{"compound": "tetragonal Pd3Co", "space_group": "P4/mmm, #123", "method": "PBEsol", "min. optical phonon freq. at Γ (imag. as negative) [cm^-1]": 114.8}
{"compound": "orthorhombic ZnRh2CaSr", "space_group": "Imm2, #44", "method": "PET-OMat-S (machine-learned potential)", "min. optical phonon freq. at Γ (imag. as negative) [cm^-1]": 75.18}
{"compound": "SnSi2Ge3", "space_group": "P3m1", "method": "PET-OMat-S (machine-learned potential)", "min. optical phonon freq. at Γ (imag. as negative) [cm^-1]": 48.37}
{"compound": "tetragonal SnCdK2O4", "space_group": "I-4, #82", "method": "MACE-MPA-0 (machine-learned potential)", "remark": "doubtful: it relaxed to a cell whose proportions differ from the given one's by over 8%", "min. optical phonon freq. at Γ (imag. as negative) [cm^-1]": 74.09}
{"compound": "tetragonal NiGe", "space_group": "P4/nmm, #129", "system": "-4.5% biaxial strain in the (110) plane", "method": "rVV10", "min. optical phonon freq. at Γ (imag. as negative) [cm^-1]": 91.73}
{"compound": "tetragonal PbGe5", "space_group": "P-4m2, #115", "method": "PET-OMAD-S (machine-learned potential)", "remark": "metallic, and in good metals electrons carry most of the heat; the lattice part leaves out scattering by electrons, so may be too high", "min. optical phonon freq. at Γ (imag. as negative) [cm^-1]": 25.26, "average κL at 300 K [W m-1 K-1]": 6.073, "300 K lattice thermal conductivity (LTC) transverse to the c axis [W m-1 K-1]": 7.542, "c-axis κ_lat at 300 K [W m-1 K-1]": 3.136, "direction-averaged lattice contribution to the thermal conductivity at 300 K with every element isotopically pure [W m-1 K-1]": 6.305}
{"compound": "monoclinic TiHfZnMgN4", "space_group": "P2/m, #10", "system": "+2.4% biaxial strain in the (001) plane", "method": "r2SCAN", "min. optical phonon freq. at Γ (imag. as negative) [cm^-1]": -242.5}
{"compound": "rhombohedral CaSr3N2Cl2", "space_group": "R-3m, #166", "method": "PBEsol", "min. optical phonon freq. at Γ (imag. as negative) [cm^-1]": 75.40, "ε∞ (isotropic average)": 5.057, "mean long-wavelength refractive index": 2.249}